First-principles data

At the HSE06+D3 level, Cd7Zn2(OH)Se2S6Cl (P21/m) shows a formation energy of -0.8 eV atom⁻¹.
At the r²SCAN+rVV10 level, the (310) face of Mg3HgSe4 (Pm-3m) shows a surface energy γ of 0.6 J m-2.
According to r²SCAN, Mg3Ta8Os3Ir5Al3Sn5 (R3m) has a computed E_g (direct) of 0.98 eV.
At the r²SCAN level, PbO2 (P-1) shows a formation energy of -0.9 eV atom⁻¹. In the lab, PbO2 (tetragonal, P42/mnm) shows a formation enthalpy of -277.4 kJ/mol (298 K).
According to r²SCAN, Sr2LaIn4B4N4 (P-6m2) has a formation energy of -0.9 eV atom⁻¹.
According to r²SCAN, FeIr4Ga3 (R3) has a shear modulus of 80 GPa and a Young's modulus of 215 GPa.
At the r²SCAN level, NaCu5V2O12 (Pn-3) shows a bulk modulus B of 197 GPa.
At the r²SCAN+U level, MgNi2O4 (P4122) shows a formation energy of -1.6 eV atom⁻¹.
According to r²SCAN+U, Cr4HO6 (R3) has a magnetic moment per atom of 1.0 Bohr magnetons per atom.
At the HSE06 level, RbScW2O8 (P2/c) shows a computed E_g (direct) of 4.80 eV.
At the r²SCAN level, Cu9O2 (P-4m2) shows an average volume per atom of 12 Å3/atom.
At the r²SCAN level, Hf8N5 (P-4m2) shows a bulk modulus B of 213 GPa.
According to r²SCAN, TiV4W8Hg2 (C2/m) has a mass density of 14.46 g cm⁻³, a ΔE vs. competing phases of 28 meV atom⁻¹, a cohesive energy of 5.93 eV atom⁻¹ and a density of states at the Fermi energy of 0.50 per eV per atom.
According to r²SCAN, the (001) face of Ba2Cd3O5 (C2/m) has a surface energy γ of 0.8 J m-2.
At the r²SCAN level, Ti2NS2 (R-3m) shows a magnetic moment per atom of 0.0 Bohr magnetons per atom.
According to r²SCAN+rVV10, ScZrCoNi2ZnSb3 (P3m1) has a mass density of 7.59 g cm⁻³, a ΔE vs. competing phases of 48 meV atom⁻¹, a cohesive energy of 4.52 eV atom⁻¹ and a density of states at the Fermi energy of 0.26 per eV per atom.
At the HSE06 level, K2LaSb3O10 (I41/amd) shows a computed bandgap energy of 0.5 eV.
According to r²SCAN, RbHf4N5 (R3m) has a mass density of 10.89 g cm⁻³, a ΔE vs. competing phases of 18 meV atom⁻¹, a cohesive energy of 6.70 eV atom⁻¹ and a density of states at the Fermi energy of 0.06 per eV per atom.
At the r²SCAN level, LiReN2 (P63/mmc) shows a mass density of 10.03 g cm⁻³, a ΔE vs. competing phases of -239 meV atom⁻¹ and a cohesive energy of 5.30 eV atom⁻¹.
According to r²SCAN+rVV10, SrBeI4 (P21/c) has an average volume per atom of 37 Å3/atom.
According to r²SCAN+rVV10, NaBi3O3SICl (P21/m) has a mass density of 7.17 g cm⁻³, a ΔE vs. competing phases of 14 meV atom⁻¹ and a cohesive energy of 3.62 eV atom⁻¹.
At the OFR2 level, Ti2PbN (P63/mmc) shows a formation energy of -1.0 eV atom⁻¹.
According to r²SCAN, the (100) face of Zn6PtO8 (C2/m) has an ionization energy of 6.0 eV.
At the DD-r²SCANH with spin-orbit coupling level, Cs2PdI4 (P4/mmm) shows an offset of the lowest direct gap above the band gap computed with DD-r²SCANH of 0.34 eV.